First-principles data

In2O3 in the amorphous phase, O atom (bonded to 3 In at 2.10 to 2.17 Å), defect-free, quenched sample 7 | r2SCAN with semicore states (remark: such values missed their lab check; a learned potential made the glass) | ¹⁷O NMR quadrupolar coupling parameter C_Q 1.89 MHz
amorphous InGaZnO_x (In/Ga/Zn molar ratio 3/1/2), O atom (bonded to 4 In; 3.90 Å from the defect) at an O vacancy with one H 3.6 Å away (charge -1; as H on metal; the missing O was bonded to 3 In and 1 Ga; the metals nearest to the vacant site are Zn at 1.5 Å, Ga at 1.6 Å, In at 2.5 Å, Zn at 2.8 Å and Zn at 3.5 Å) | HSE06 on r2SCAN geometries (remark: such values missed their lab check; a learned potential made the glass; it may ionize in a larger cell; metals trap two of the electrons, and in HSE06 such forms are almost never as stable as charge +1) | ¹⁷O NMR quadrupolar coupling parameter C_Q 5.13 MHz
amorphous InGaZnO_x (In/Ga/Zn molar ratio 10/1/1), O atom (neighbours In at 2.07 Å (which has 5 O), In at 2.12 Å (6 O), In at 2.13 Å (6 O); 2.69 Å from the defect) at interstitial H (charge -1; as H on metal; nearest metals In at 1.8 Å, Ga at 2.3 Å, In at 2.9 Å, In at 2.9 Å and In at 3.7 Å) | r2SCAN meta-GGA (remark: such values missed their lab check; a learned potential made the glass; usually not the lowest form at this charge; the sign means little, as η is near 1) | ¹⁷O NMR quadrupolar coupling parameter C_Q -3.54 MHz | electric-field-gradient (EFG) asymmetry η 0.99
amorphous InGaZnO_x (In/Ga/Zn molar ratio 2/1/3), O atom (bonded to 2 In and 1 Zn; 1.63 Å from the defect) at interstitial H (charge -1; as a hydroxyl; nearest metals Ga at 2.3 Å, In at 2.7 Å, Zn at 2.7 Å, In at 2.9 Å and In at 3.0 Å) | LAK on r2SCAN geometries (remark: such values missed their lab check; a learned potential made the glass; the structure isn't a minimum in HSE06; it may ionize in a larger cell; metals trap two of the electrons, and in HSE06 such forms are almost never as stable as charge +1) | ¹⁷O NMR quadrupolar coupling parameter C_Q 3.14 MHz
amorphous In-Ga-O with In:Ga = 1:2, O atom (bonded to 2 In and 1 Ga; 2.90 Å from the defect) at interstitial H (charge +1; as a hydroxyl; nearest metals Ga at 2.2 Å, Ga at 2.4 Å, Ga at 2.5 Å, In at 2.9 Å and Ga at 3.3 Å) | HSE06 on r2SCAN geometries (remark: such values missed their lab check; a learned potential made the glass) | ¹⁷O NMR quadrupolar coupling parameter C_Q 6.22 MHz
amorphous InGaZnO_x (In/Ga/Zn molar ratio 1/1/2), O atom (bonded to 2 Ga and 1 Zn; 3.37 Å from the defect) at an O vacancy with one H 2.2 Å away (charge -1; as H on metal; the missing O was bonded to 2 Ga and 1 Zn; the metals nearest to the vacant site are Ga at 1.6 Å, Zn at 1.7 Å, Ga at 2.7 Å, Zn at 3.1 Å and Zn at 3.2 Å) | HSE06 on r2SCAN geometries (remark: such values missed their lab check; a learned potential made the glass; metals trap two of the electrons, and in HSE06 such forms are almost never as stable as charge +1; includes a lasting rearrangement of the glass) | ¹⁷O NMR quadrupolar coupling parameter C_Q 5.40 MHz
amorphous Ga-Zn-O with Ga:Zn = 1:5, O atom (bonded to 1 Ga and 2 Zn; 2.86 Å from the defect) at an O vacancy (charge 0; the missing O was bonded to 1 Ga and 2 Zn; nearest metals Ga at 1.5 Å, Zn at 1.5 Å, Zn at 2.2 Å, Zn at 3.2 Å and Zn at 3.6 Å) | r2SCAN meta-GGA (remark: such values missed their lab check; a learned potential made the glass) | ¹⁷O NMR quadrupolar coupling parameter C_Q 4.48 MHz | electric-field-gradient (EFG) asymmetry η 0.28
amorphous In-Zn-O with In:Zn = 2:1, O atom (bonded to 3 In and 1 Zn at 1.98 to 2.52 Å), defect-free, quenched sample 8 | r2SCAN with semicore states (remark: such values missed their lab check; a learned potential made the glass) | ¹⁷O NMR quadrupolar coupling parameter C_Q -2.94 MHz
amorphous Ga-Zn-O with Ga:Zn = 5:1, O atom (bonded to 2 Ga and 1 Zn; 2.79 Å from the defect) at an O vacancy (charge 0; the missing O was bonded to 3 Ga and 1 Zn; nearest metals Ga at 1.4 Å, Ga at 1.8 Å, Zn at 2.6 Å, Ga at 2.8 Å and Ga at 3.5 Å) | LAK on r2SCAN geometries (remark: such values missed their lab check; a learned potential made the glass; includes a lasting rearrangement of the glass) | ¹⁷O NMR quadrupolar coupling parameter C_Q 5.34 MHz
amorphous In-Ga oxide (In:Ga = 1:1), O atom (bonded to 3 Ga; 3.22 Å from the defect) at an O vacancy (charge +2; the missing O was bonded to 2 In and 1 Ga; nearest metals In at 2.1 Å, In at 2.7 Å, Ga at 3.0 Å, Ga at 3.0 Å and Ga at 3.2 Å) | LAK on r2SCAN geometries (remark: such values missed their lab check; a learned potential made the glass; includes a lasting rearrangement of the glass) | ¹⁷O NMR quadrupolar coupling parameter C_Q 5.85 MHz
amorphous In-Ga-Zn oxide (In:Ga:Zn = 5:1:3), O atom (bonded to 2 In and 2 Zn; 2.80 Å from the defect) at an O vacancy (charge +2; the missing O was bonded to 2 In and 2 Zn; nearest metals In at 2.1 Å, Zn at 2.4 Å, In at 2.5 Å, Zn at 2.7 Å and Zn at 2.9 Å) | r2SCAN meta-GGA (remark: such values missed their lab check; a learned potential made the glass; includes a lasting rearrangement of the glass) | ¹⁷O NMR quadrupolar coupling parameter C_Q 2.31 MHz | electric-field-gradient (EFG) asymmetry η 0.83
amorphous In-Ga-Zn oxide (In:Ga:Zn = 2:3:1), O atom (bonded to 3 Ga at 1.87 to 1.91 Å), defect-free, quenched sample 5 | r2SCAN with semicore states (remark: such values missed their lab check; a learned potential made the glass) | ¹⁷O NMR quadrupolar coupling parameter C_Q 5.82 MHz
amorphous InGaZnO_x (In/Ga/Zn molar ratio 1/3/2), O atom (bonded to 1 In, 1 Ga and 2 Zn; 3.86 Å from the defect) at interstitial H (charge +1; as a hydroxyl; nearest metals Ga at 2.3 Å, Zn at 2.4 Å, Zn at 2.5 Å, Zn at 2.7 Å and Ga at 2.9 Å) | r2SCAN meta-GGA (remark: such values missed their lab check; a learned potential made the glass; includes a lasting rearrangement of the glass; the sign means little, as η is near 1) | ¹⁷O NMR quadrupolar coupling parameter C_Q -2.44 MHz | electric-field-gradient (EFG) asymmetry η 0.94
amorphous InGaZnO_x (In/Ga/Zn molar ratio 1/3/6), O atom (bonded to 2 Ga and 2 Zn; 2.55 Å from the defect) at an O vacancy holding two H (charge 0; as two H on metals; the missing O was bonded to 2 Ga and 1 Zn; nearest metals Ga at 1.8 Å, Ga at 1.9 Å, Zn at 2.5 Å, Ga at 2.6 Å and Zn at 3.2 Å) | r2SCAN meta-GGA (remark: such values missed their lab check; a learned potential made the glass) | ¹⁷O NMR quadrupolar coupling parameter C_Q 2.24 MHz | electric-field-gradient (EFG) asymmetry η 0.75
amorphous InGaZnO_x (In/Ga/Zn molar ratio 3/1/1), O atom (bonded to 3 In and 1 Zn; 2.53 Å from the defect) at interstitial H (charge -1; as a hydroxyl; nearest metals Zn at 2.4 Å, In at 2.6 Å, Ga at 2.6 Å, In at 2.7 Å and In at 2.9 Å) | HSE06 on r2SCAN geometries (remark: such values missed their lab check; a learned potential made the glass; metals trap two of the electrons, and in HSE06 such forms are almost never as stable as charge +1; includes a lasting rearrangement of the glass) | ¹⁷O NMR quadrupolar coupling parameter C_Q -2.32 MHz
amorphous In-Zn-O with In:Zn = 1:3, O atom (bonded to 1 In and 3 Zn at 1.91 to 2.22 Å), defect-free, quenched sample 6 | r2SCAN with semicore states (remark: such values missed their lab check; a learned potential made the glass) | ¹⁷O NMR quadrupolar coupling parameter C_Q -2.57 MHz
amorphous In-Zn-O with In:Zn = 5:1, O atom (bonded to 3 In at 2.08 to 2.14 Å), defect-free, quenched sample 6 | LAK on r2SCAN geometries (remark: such values missed their lab check; a learned potential made the glass) | ¹⁷O NMR quadrupolar coupling parameter C_Q 5.15 MHz
amorphous InGaZnO_x (In/Ga/Zn molar ratio 2/1/2), O atom (bonded to 1 Ga and 2 Zn at 1.84 to 1.99 Å), defect-free, quenched sample 6 | LAK on r2SCAN geometries (remark: such values missed their lab check; a learned potential made the glass) | ¹⁷O NMR quadrupolar coupling parameter C_Q 3.45 MHz
amorphous InGaZnO_x (In/Ga/Zn molar ratio 1/4/1), O atom (bonded to 2 In and 1 Ga; 3.67 Å from the defect) at interstitial H (charge +1; as a hydroxyl; nearest metals Zn at 2.4 Å, In at 2.7 Å, In at 2.8 Å, Zn at 2.9 Å and Ga at 3.2 Å) | r2SCAN meta-GGA (remark: such values missed their lab check; a learned potential made the glass) | ¹⁷O NMR quadrupolar coupling parameter C_Q 3.45 MHz | electric-field-gradient (EFG) asymmetry η 0.19
amorphous In-Zn-O with In:Zn = 1:5, O atom (bonded to 2 In and 2 Zn at 1.97 to 2.31 Å), defect-free, quenched sample 3 | r2SCAN with semicore states (remark: such values missed their lab check; a learned potential made the glass) | ¹⁷O NMR quadrupolar coupling parameter C_Q 3.03 MHz
amorphous In-Ga-Zn oxide (In:Ga:Zn = 3:2:1), O atom (bonded to 4 In at 2.09 to 2.25 Å), defect-free, quenched sample 6 | r2SCAN with semicore states (remark: such values missed their lab check; a learned potential made the glass) | ¹⁷O NMR quadrupolar coupling parameter C_Q -1.60 MHz
amorphous In-Zn oxide (In:Zn = 1:2), O atom (bonded to 2 In and 2 Zn; 2.58 Å from the defect) at interstitial H (charge -1; as H on metal; nearest metals Zn at 1.7 Å, Zn at 2.0 Å, In at 2.0 Å, In at 2.8 Å and Zn at 3.3 Å) | LAK on r2SCAN geometries (remark: such values missed their lab check; a learned potential made the glass; it may ionize in a larger cell; usually not the lowest form at this charge) | ¹⁷O NMR quadrupolar coupling parameter C_Q -1.65 MHz
amorphous InGaZnO_x (In/Ga/Zn molar ratio 2/1/1), O atom (bonded to 1 In and 2 Ga; 2.72 Å from the defect) at an O vacancy with one H 3.4 Å away (charge -1; as H on metal; the missing O was bonded to 3 In and 1 Zn; the metals nearest to the vacant site are Ga at 1.6 Å, In at 1.7 Å, In at 2.4 Å, Zn at 3.0 Å and In at 3.6 Å) | HSE06 on r2SCAN geometries (remark: such values missed their lab check; a learned potential made the glass; metals trap two of the electrons, and in HSE06 such forms are almost never as stable as charge +1) | ¹⁷O NMR quadrupolar coupling parameter C_Q 4.95 MHz
amorphous InGaZnO4 (cooled at 3 K/ps), O atom (bonded to 3 Ga; 3.29 Å from the defect) at an O vacancy with one H 3.6 Å away (charge -1; as H on metal; the missing O was bonded to 2 In and 1 Zn; the metals nearest to the vacant site are Zn at 1.4 Å, Ga at 1.5 Å, In at 2.4 Å, Zn at 2.9 Å and Zn at 3.5 Å) | HSE06 on r2SCAN geometries (remark: such values missed their lab check; a learned potential made the glass; metals trap two of the electrons, and in HSE06 such forms are almost never as stable as charge +1) | ¹⁷O NMR quadrupolar coupling parameter C_Q 5.21 MHz